First-principles data

formula; system; functional; remark; result
non-crystalline SiCN hydrogenated to 39 at.% H (cell formula Si36N22C28H54); one N2 molecule, bottleneck of one cell, d(center–nearest atom) = 2.04 Å in the unperturbed host, guest–host d_min = 2.09 Å for N···H; PBE0-D3(BJ) on r²SCAN+rVV10 geometries; "not checked against measurements; the glass is a bond-switching model; the top is approximate, as no saddle converged"; "barrier to permeation (highest point of the easiest path through the glass, relative to the free gas) 0.39 eV; barrier to diffusion (highest point of the easiest path through the glass, relative to the lowest site) 0.50 eV"
vitreous HfSiO4; one H2 molecule, at one cell's limiting aperture, a ring window of 2 Hf, 4 Si and 6 O atoms, centered 2.23 Å from the closest atom of the undeformed glass, nearest contact H–O 2.12 Å; r²SCAN+rVV10; "not checked against measurements; a learned potential made the glass"; "barrier to permeation (highest point of the easiest path through the glass, relative to the free gas) 0.31 eV; barrier to diffusion (highest point of the easiest path through the glass, relative to the lowest site) 0.47 eV; zero-point correction to the barrier to permeation 0.12 eV"
densified a-SiO2; one NH3 molecule, bottleneck of one cell, ring = 8 Si + 8 O, d(bottleneck center–nearest atom) = 1.9 Å in the unperturbed host, guest–host d_min = 1.99 Å for H···O; PBE0-D3(BJ) on r²SCAN+rVV10 geometries; "not checked against measurements; the glass is a bond-switching model"; "barrier to permeation (highest point of the easiest path through the glass, relative to the free gas) 0.85 eV; barrier to diffusion (highest point of the easiest path through the glass, relative to the lowest site) 1.40 eV"
amorphous SiOₓ with x = 1.75 (modelled as Si40O70); one H2O molecule, at one cell's bottleneck, in a ring of 7 Si and 6 O atoms, centred 1.98 Å from the nearest atom of the undisturbed glass, closest contact H to O 1.80 Å; rev-vdW-DF2 on r²SCAN+rVV10 geometries; "not checked against measurements; the glass is a bond-switching model"; "barrier to permeation (highest point of the easiest path through the glass, relative to the free gas) 0.46 eV; barrier to diffusion (highest point of the easiest path through the glass, relative to the lowest site) 0.95 eV"
hydrogenated amorphous silicon carbonitride (SiCN:H) with 21% H (modelled as Si46N32C26H28); one NO molecule; r²SCAN on r²SCAN+rVV10 geometries; "not checked against measurements; the glass is a bond-switching model; the search can miss sites where the gas takes an electron or reacts; for the intact gas, which may also react with the glass; may be too low, as a cell with no path isn't counted; in some cells the gas reacts beyond the saddle"; "barrier to permeation (highest point of the easiest path through the glass, relative to the free gas, median over 3 cells) 1.18 eV; barrier to diffusion (highest point of the easiest path through the glass, relative to the lowest site, median over 3 cells) 1.30 eV"
organosilicate glass (SiCOH) with CH3/Si = 1/3 (Si30C10O55H30 model); one H2O molecule; r²SCAN on r²SCAN+rVV10 geometries; "not checked against measurements; the glass is a bond-switching model; in some cells one of the path's saddles is unconfirmed, so the barrier may be too low, or a lower path may be missing"; "barrier to permeation (highest point of the easiest path through the glass, relative to the free gas, median over 5 cells) 0.15 eV; barrier to diffusion (highest point of the easiest path through the glass, relative to the lowest site, median over 5 cells) 0.50 eV"
BPSG oxide with atomic ratios B/Si = 3/14 and P/Si = 2/14 (simulation cell Si28B6P4O75); one NH3 molecule, one cell's bottleneck, 8 Si/1 B/2 P/11 O ring, center 2.25 Å from nearest pristine-glass atom, min. contact 2.10 Å (H–O); rev-vdW-DF2 on r²SCAN+rVV10 geometries; "not checked against measurements; the glass is a bond-switching model; the barrier is only a lower bound for its path; a lower path may be missing"; "barrier to permeation (highest point of the easiest path through the glass, relative to the free gas) 0.21 eV; barrier to diffusion (highest point of the easiest path through the glass, relative to the lowest site) 1.57 eV"
vitreous ZrO2; one Kr atom, bottleneck of one cell, ring = 5 Zr + 5 O, d(bottleneck center–nearest atom) = 1.12 Å in the unperturbed host, guest–host d_min = 2.48 Å for Kr···O; rev-vdW-DF2 on r²SCAN+rVV10 geometries; "not checked against measurements; a learned potential made the glass; bonds of the glass change; one of the path's saddles is unconfirmed, so the barrier may be too low; a lower path may be missing"; "barrier to permeation (highest point of the easiest path through the glass, relative to the free gas) 5.93 eV; barrier to diffusion (highest point of the easiest path through the glass, relative to the lowest site) 4.25 eV"
PSG with a 1:8 P:Si atomic ratio (modeled as Si32P4O74); one triplet O2 molecule, bottleneck of one simulation box, ring composition Si9P1O10, nearest atom of the unperturbed glass 2.06 Å from the center, minimum guest–host separation r(O···O) = 2.51 Å; rev-vdW-DF2 on r²SCAN+rVV10 geometries; "not checked against measurements; the glass is a bond-switching model; the search can miss sites where the gas takes an electron or reacts"; "barrier to permeation (highest point of the easiest path through the glass, relative to the free gas) 0.76 eV; barrier to diffusion (highest point of the easiest path through the glass, relative to the lowest site) 0.93 eV"
hydrogenated amorphous silicon, with 10% H (modelled as H12Si108); one H2 molecule, at one cell's bottleneck, in a ring of 15 Si atoms, centred 1.4 Å from the nearest atom of the undisturbed glass, closest contact H to H 1.62 Å; rev-vdW-DF2 on r²SCAN+rVV10 geometries; "not checked against measurements; a learned potential made the glass; for the intact gas, which may also react with the glass"; "barrier to permeation (highest point of the easiest path through the glass, relative to the free gas) 0.84 eV; barrier to diffusion (highest point of the easiest path through the glass, relative to the lowest site) 0.85 eV"
vitreous TiSi2O6; one H2 molecule; r²SCAN+rVV10; "not checked against measurements; a learned potential made the glass"; "barrier to permeation (highest point of the easiest path through the glass, relative to the free gas, median over 5 cells) 0.34 eV; barrier to permeation with zero-point energy (highest point of the easiest path through the glass, relative to the free gas, median over 5 cells) 0.46 eV"
amorphous SiOC (9 at.% C, no H, modeled as Si42C10O64); one HCl molecule, bottleneck of one cell, ring = 9 Si + 9 O, d(bottleneck center–nearest atom) = 2.43 Å in the unperturbed host, guest–host d_min = 2.16 Å for H···O; rev-vdW-DF2 on r²SCAN+rVV10 geometries; "not checked against measurements; the glass is a bond-switching model; for the intact gas, which may also react with the glass; the top is approximate, as no saddle converged"; "barrier to permeation (highest point of the easiest path through the glass, relative to the free gas) 0.75 eV; barrier to diffusion (highest point of the easiest path through the glass, relative to the lowest site) 1.26 eV"
organosilicate glass (SiCOH) with two methyl groups to three Si (modelled as Si27C18O45H54); one Ar atom, at one cell's bottleneck, centred 1.8 Å from the nearest atom of the undisturbed glass, closest contact Ar to H 2.74 Å; r²SCAN+rVV10; "not checked against measurements; the glass is a bond-switching model"; "barrier to permeation (highest point of the easiest path through the glass, relative to the free gas) 0.09 eV; barrier to diffusion (highest point of the easiest path through the glass, relative to the lowest site) 0.33 eV; zero-point correction to the barrier to permeation 0.01 eV"
SiN:H (amorphous, H content 20 at.%, model Si44N62H26); one Ne atom, at the bottleneck found in one amorphous cell, encircled by 6 Si and 6 N atoms, centered 1.66 Å from the closest unperturbed network atom, Ne and H making the closest contact at 1.96 Å; PBE0-D3(BJ) on r²SCAN+rVV10 geometries; "not checked against measurements; the glass is a bond-switching model"; "barrier to permeation (highest point of the easiest path through the glass, relative to the free gas) 1.89 eV; barrier to diffusion (highest point of the easiest path through the glass, relative to the lowest site) 1.81 eV"
a-SiBCN containing 8 at.% H (Si28B24N54C8H10 cell); one Ne atom; r²SCAN+rVV10; "not checked against measurements; the glass is a bond-switching model; in some cells the top is approximate, as no saddle converged"; "barrier to permeation (highest point of the easiest path through the glass, relative to the free gas, median over 5 cells) 0.39 eV; barrier to permeation with zero-point energy (highest point of the easiest path through the glass, relative to the free gas, median over 5 cells) 0.42 eV; barrier to diffusion (highest point of the easiest path through the glass, relative to the lowest site, median over 5 cells) 0.56 eV; barrier to diffusion with zero-point energy (highest point of the easiest path through the glass, relative to the lowest site, median over 5 cells) 0.57 eV"
hydrogenated amorphous carbon (a-C:H) with 36% H (modelled as C96H54); one NH3 molecule, at one cell's bottleneck, in a ring of 26 C atoms, centred 1.48 Å from the nearest atom of the undisturbed glass, closest contact N to H 1.78 Å; PBE0-D3(BJ) on r²SCAN+rVV10 geometries; "not checked against measurements; the glass is a bond-switching model; for the intact gas, which may also react with the glass"; "barrier to permeation (highest point of the easiest path through the glass, relative to the free gas) 2.27 eV; barrier to diffusion (highest point of the easiest path through the glass, relative to the lowest site) 2.68 eV"
vitreous Al2SiO5; one H2 molecule, at one cell's limiting aperture, a ring window of 4 Al, 4 Si and 8 O atoms, centered 1.62 Å from the closest atom of the undeformed glass, nearest contact H–O 1.94 Å; PBE0-D3(BJ) on r²SCAN+rVV10 geometries; "not checked against measurements; a learned potential made the glass"; "barrier to permeation (highest point of the easiest path through the glass, relative to the free gas) 1.20 eV; barrier to diffusion (highest point of the easiest path through the glass, relative to the lowest site) 1.35 eV"
vitreous Ta2O5; one H2O molecule, bottleneck of one cell, ring = 7 Ta + 7 O, d(bottleneck center–nearest atom) = 1.98 Å in the unperturbed host, guest–host d_min = 1.80 Å for H···O; PBE0-D3(BJ) on r²SCAN+rVV10 geometries; "not checked against measurements; a learned potential made the glass; bonds of the glass change; for the intact gas, which may also react with the glass; one of the path's saddles is unconfirmed, so the barrier may be too low; a lower path may be missing"; "barrier to permeation (highest point of the easiest path through the glass, relative to the free gas) 0.98 eV; barrier to diffusion (highest point of the easiest path through the glass, relative to the lowest site) 1.87 eV"
organosilicate glass (SiCOH) with one methyl group to each Si (modelled as Si22C22O33H66); one CH4 molecule; rev-vdW-DF2 on r²SCAN+rVV10 geometries; "not checked against measurements; the glass is a bond-switching model; in some cells what the saddle joins is unconfirmed, or the top is approximate, as no saddle converged, or the gas only turns or shifts at the saddle, or a lower path may be missing, or one of the path's saddles is unconfirmed, so the barrier may be too low"; "barrier to permeation (highest point of the easiest path through the glass, relative to the free gas, median over 5 cells) 0.36 eV; barrier to diffusion (highest point of the easiest path through the glass, relative to the lowest site, median over 5 cells) 0.61 eV"
sp²-bonded a-BN; one Kr atom, passing through the bottleneck of one cell (ring of 7 B and 7 N), centred 1.55 Å from the nearest atom of the undeformed glass, tightest contact Kr to B at 2.43 Å; r²SCAN+rVV10; "not checked against measurements; the glass is a bond-switching model; bonds of the glass change"; "barrier to permeation (highest point of the easiest path through the glass, relative to the free gas) 4.69 eV; barrier to diffusion (highest point of the easiest path through the glass, relative to the lowest site) 4.96 eV; zero-point correction to the barrier to permeation 0.03 eV"
vitreous TiO2; one H2 molecule, bottleneck of one cell, ring = 5 Ti + 5 O, d(bottleneck center–nearest atom) = 1.83 Å in the unperturbed host, guest–host d_min = 1.97 Å for H···O; r²SCAN on r²SCAN+rVV10 geometries; "not checked against measurements; a learned potential made the glass; for the intact gas, which may also react with the glass"; "barrier to permeation (highest point of the easiest path through the glass, relative to the free gas) 1.69 eV; barrier to diffusion (highest point of the easiest path through the glass, relative to the lowest site) 1.37 eV"
Si32C16O48H32 supercell representing OSG (SiCOH) with one CH2 bridge per three oxygen bridges; one CO molecule; rev-vdW-DF2 on r²SCAN+rVV10 geometries; "not checked against measurements; the glass is a bond-switching model; in some cells the top is approximate, as no saddle converged"; "barrier to permeation (highest point of the easiest path through the glass, relative to the free gas, median over 5 cells) 0.64 eV; barrier to diffusion (highest point of the easiest path through the glass, relative to the lowest site, median over 5 cells) 0.92 eV"
vitreous Si4O5N2; one Ar atom; rev-vdW-DF2 on r²SCAN+rVV10 geometries; "not checked against measurements; a learned potential made the glass"; "barrier to permeation (highest point of the easiest path through the glass, relative to the free gas, median over 5 cells) 2.15 eV; barrier to diffusion (highest point of the easiest path through the glass, relative to the lowest site, median over 5 cells) 2.38 eV"
amorphous SiO2 containing one OH for every six silicon atoms (simulated as Si36O75H6); one CH4 molecule, bottleneck of one cell, ring = 12 Si + 12 O, d(bottleneck center–nearest atom) = 2.35 Å in the unperturbed host, guest–host d_min = 2.11 Å for H···O; r²SCAN on r²SCAN+rVV10 geometries; "not checked against measurements; the glass is a bond-switching model"; "barrier to permeation (highest point of the easiest path through the glass, relative to the free gas) 0.89 eV; barrier to diffusion (highest point of the easiest path through the glass, relative to the lowest site) 1.01 eV"
hydrogenated amorphous silicon carbide (SiC:H) with 42% H (modelled as Si40C44H60); one Kr atom, at one cell's bottleneck, in a ring of 9 Si and 9 C atoms, centred 1.42 Å from the nearest atom of the undisturbed glass, closest contact Kr to H 2.16 Å; r²SCAN+rVV10; "not checked against measurements; the glass is a bond-switching model"; "barrier to permeation (highest point of the easiest path through the glass, relative to the free gas) 2.79 eV; barrier to diffusion (highest point of the easiest path through the glass, relative to the lowest site) 3.14 eV; zero-point correction to the barrier to permeation 0.02 eV"
fluorinated silicate glass (SiOF) containing 7 at.% F (Si36F8O68 cell); one HF molecule, bottleneck of one cell, ring = 6 Si + 6 O, d(bottleneck center–nearest atom) = 2.26 Å in the unperturbed host, guest–host d_min = 1.56 Å for H···O; r²SCAN+rVV10; "not checked against measurements; the glass is a bond-switching model"; "barrier to permeation (highest point of the easiest path through the glass, relative to the free gas) 0.03 eV; barrier to diffusion (highest point of the easiest path through the glass, relative to the lowest site) 0.56 eV; zero-point correction to the barrier to permeation 0.09 eV"
amorphous HfO2; one Ar atom, at one cell's bottleneck, in a ring of 5 Hf and 5 O atoms, centred 1.59 Å from the nearest atom of the undisturbed glass, closest contact Ar to O 2.48 Å; PBE0-D3(BJ) on r²SCAN+rVV10 geometries; "not checked against measurements; a learned potential made the glass; bonds of the glass change; a lower path may be missing"; "barrier to permeation (highest point of the easiest path through the glass, relative to the free gas) 5.35 eV; barrier to diffusion (highest point of the easiest path through the glass, relative to the lowest site) 3.26 eV"